Simulation summary

rev-vdW-DF2 predicts that Ni(CH3NC(CH3)NCH2) adsorbed on Al-terminated NiAl(100) has a net Bader charge of the adsorbate of -3.07 e, an adsorbate-induced work function change, one adsorbate per 1.0 nm² of -0.73 eV and a wavenumber of the stiffest harmonic adsorbate mode of 3053 cm^-1.
rev-vdW-DF2 gives Al(CH3)3 adsorbed on Al-terminated γ-TiAl(110) precovered with 3.7 CH3CH(CH3)O per nm² (1.37 nm² cell) (remark: an adsorbed state may be short-lived; it may split as it lands; the search may have missed a lower arrangement of the layer) a net Bader charge of the adsorbate of 0.00 e, a ΔWF on adsorption of 0.11 eV and a wavenumber of the stiffest harmonic adsorbate mode of 3008 cm^-1.
hybrid DFT (HSE06) predicts that Ca on Al's site next to interstitial Cu in α-Al2O3 (R-3c) (charge +2, spin 1, about C1 symmetry, nucleus: O with 4 Al at 1.90 to 2.14 Å and 1 Cu at 1.92 Å, 1.92 Å from the atom with the most spin) has a spin-up minus spin-down p occupation in the atom's PAW sphere of 0.132 electrons.
harmonic transition-state theory on optB88-vdW//rev-vdW-DF2 predicts that CH2* + O* → CH* + OH* on Ir(100) (remark: the same calculation in rev-vdW-DF2 missed its lab check on barriers) has a common logarithm of the rate constant of the back reaction in s⁻¹ per site, at 300 °C and unit coverages of 2.3.
LAK ΔSCF on r2SCAN geometries gives a Ti atom (bonded to 1 H at 1.96 Å, 2 C at 2.07 Å and 2 Al at 2.86 to 2.99 Å; bonded to the added H; 2.2 Å into the electrode from the electrode's other outer plane) at interstitial H (4.0 Å into the electrode from the electrode's outer plane) in a stack of amorphous HfO2 layer between (001)-oriented Ti3AlC electrodes (remark: atoms' shifts narrowly missed their lab check; one small model of the interface; the stack's own moments are left out) a Fermi-level-referenced Ti 2p3/2 binding energy (calibrated with one measured line) of 454.08 eV and a Ti 2p BE shift vs. the mean BE inside the defect-free electrode of -0.09 eV.
PW6B95-D3(BJ)//ωB97X-D3(BJ) gives the gas-phase oxidative addition Ir(CH2CHCH2)(CO)3 + CH4 → IrH(CH2CHCH2)(CH3)(CO)3 (remark: the same calculation in ωB97M-V missed its lab check on transition metals' reaction enthalpies) an enthalpy change of the reaction at 298 K of 80.4 kJ mol⁻¹.
DFT (PBEsol) gives the band of the rock of CH3 bonded to Si (the 3rd highest in wavenumber of 3 such; one mode per cell) at the reacting site after the step N-H* + SiMe3(NMe2) → N-SiMe3* + HNMe2 on aminated monoclinic HfO2(001) with 3.8 bridging NH2 and 3.8 bridging OH per square nanometre (in-plane cell area of 1.1 nm²) (remark: such values missed their lab check in r2SCAN+rVV10; the product may have lower forms) a harmonic frequency of 637 cm^-1.
DFT (r2SCAN) predicts that C trapped at a vacancy of Ta in Ta4N5 (I4/m) (C next to 1 N, host N displaced off the lattice sites, including the vacancy's formation, C taken from diamond, removed Ta referred to the pure element) (remark: not checked against measurements; a site further from the vacancy may bind it more) has a solution energy without ZPE correction of 4.96 eV.
DLPNO-CCSD(T)/CBS//B3LYP-D4 plus ωB97M-V/SMD solvation gives the Si(CH3)2(CH2Cl)(OSiH3) + H2O reaction yielding Si(OH)(CH3)2(CH2Cl) + SiH3(OH) in water (undissociated solutes at 1 mol L⁻¹ in pure water, no explicit solvent molecules) (remark: checked against only a few measurements) a ΔG at 25 °C of 9.5 kJ mol⁻¹.
rev-vdW-DF2 predicts that the band of the umbrella of SiH3 bonded to Si (one mode per cell) at the reacting site after the step SiH3CH3(g) → SiH3* + CH3* (at two bonded surface atoms (bare Si and bare Si)) on otherwise H-terminated Si(110) (in-plane cell area of 1.3 nm²) (remark: not checked against measurements; the product may have lower forms) has an infrared intensity per cell for polarization perpendicular to the surface of 90 km/mol.
hybrid DFT (HSE06) gives interstitial O near the orthorhombic Hf0.5Zr0.5O2(100)/amorphous Al2O3 interface (4.4 Å into the amorphous Al2O3 from interface 1, bonded to 3 Al at charge 0, bonded to 3 Al at charge -2, Fermi level at the VBM of orthorhombic Hf0.5Zr0.5O2, against O2 molecules) (remark: one site in one model; a charge may be bound only by the small cell; its depth differs with its charge; not checked against measurements) a formation energy (q = -1) of 3.71 eV.
r2SCAN with half a core hole predicts that an O atom (neighbours Ga at 1.82 Å (which has 4 O), Zn at 1.88 Å (4 O), In at 2.16 Å (5 O)) in low-density a-InGaZnO4 (ρ = 5.24 g/cm³) (melt-quench model no. 7, without defects, 1 eV smearing, energy calibration from the experimental ZnO peak position) (remark: such values missed their lab check; a learned potential made the glass) has an O K-edge XANES onset energy at σ = 0.25 Mb of 531.97 eV, an intensity-weighted mean energy of the O K-edge absorption (528–548 eV) of 539.11 eV, an oxygen K-edge absorption peak energy (1st of 4 peaks) of 534.2 eV, an energy of the 2nd of 4 peaks in the O K-edge XANES of 539.6 eV, an oxygen K-edge NEXAFS peak position (3rd peak out of 4) of 541.3 eV and an O K-edge XANES peak energy (peak 4 of 4) of 545.6 eV.